Calculations on tetragonal (P42/nmc) HfO2 with Ca on 6.25% of the cation sites and compensating vacancies on 3.12% of the O sites (clamped to the polar phase's (001) plane at +2% biaxial strain, in its own lowest orientation, one quasi-random Hf30Ca2O62 cell) with r²SCAN+rVV10 (remark: the tetragonal cell is distorted, and is tetragonal only on average) yield a mean Born effective charge of Ca of 2.52 e, a mean Born effective charge of Hf of 5.15 e and a mean Born effective charge of O of -2.57 e.
Calculations on an O vacancy in amorphous InGaZnO4 of low density (5.53 g/cm³) (mean over 4 sites with 2 In + 1 Ga around the O site) with HSE06 hybrid DFT (remark: a learned potential made the glass; not checked against measurements) yield a lowest single-hop barrier (charge +2, the vacancy moves) of 0.65 eV.